formula, case, method, remark, depth coordinate of the projectile at time 51.2 fs [Å], depth coordinate of the projectile at time 70.5 fs [Å], depth coordinate of the projectile at time 89.8 fs [Å], depth coordinate of the projectile at time 109 fs [Å], depth coordinate of the projectile at time 128.2 fs [Å]
(0001) surface of graphite, "one impact of a neutral 14 eV Ar atom, incident at 60° from the normal, on a line that passes 1.62 Å from C at the top and 0.99 Å from C at the top, slab at 0 K, depths below the host's highest atom, negative above it", r²SCAN molecular dynamics, "one trajectory, not a mean", -1.91, -2.12, -2.57, -3.08, -3.60